Simulation summary

Task: estimate the DFT-PBEsol result for BaMg6Ag2Au2 (Amm2, orthorhombic).
Answer: density of states within about 0.4 eV of the Fermi level 0.510 states/eV per atom

Q: What does MS2 give for Cr2Ru5Rh5 (P4mm, tetragonal) (P4mm ordered phase, 62% dissimilar pairs)?
A: The density of states within about 0.4 eV of the Fermi level is 1.051 states/eV per atom.

Q: What does SCAN+rVV10 give for V6Cr2Mo3In (Immm, orthorhombic) (under an applied pressure of 6 GPa)?
A: The density of states within about 0.4 eV of the Fermi level is 0.741 states/eV per atom.

Task: estimate the DFT-r2SCAN result for Y6O3N2 (C2/m, monoclinic).
Answer: density of states within about 0.4 eV of the Fermi level 0.338 states/eV per atom

Task: estimate the DFT-HSE06 result for FeMo4CoAl6 (Amm2, orthorhombic).
Answer: density of states within about 0.4 eV of the Fermi level 0.418 states/eV per atom

Task: estimate the optB86b-vdW result for TaTiW2 (Fm-3m, cubic).
Answer: density of states within about 0.4 eV of the Fermi level 1.156 states/eV per atom

Q: What does DFT (LDA) give for Se (Cmme, orthorhombic) (under an applied pressure of 6 GPa)?
A: The density of states within about 0.4 eV of the Fermi level is 0.483 states/eV per atom.

Task: estimate the DFT-PBEsol result for Cu2SnBi (P-6m2, hexagonal).
Answer: density of states within about 0.4 eV of the Fermi level 0.369 states/eV per atom and energy relative to the P-3m1 order with 50% unlike pairs 0.963 meV/atom

Task: estimate the LAK result for Zr3W3C5 (Cm) (-2% biaxial strain in the (001) plane).
Answer: density of states within about 0.4 eV of the Fermi level 0.345 states/eV per atom

Task: estimate the DFT-HSE06 result for Sc7Ni2Te2 (Imm2, orthorhombic).
Answer: density of states within about 0.4 eV of the Fermi level 0.589 states/eV per atom

Task: estimate the DFT-PBEsol result for NpSi (P21/m) (+4.5% biaxial strain in the (100) plane).
Answer: density of states within about 0.4 eV of the Fermi level 2.308 states/eV per atom, largest spin moment on one atom 3.324 μB, energy relative to the unstrained cell 44.27 meV/atom and mean in-plane stress, positive in tension 7.213 GPa

Task: estimate the AM05 result for Mn2NbVO8 (P2/m, monoclinic).
Answer: density of states within about 0.4 eV of the Fermi level 0.495 states/eV per atom, spin polarisation near the Fermi level -24.91 % and largest spin moment on one atom 2.630 μB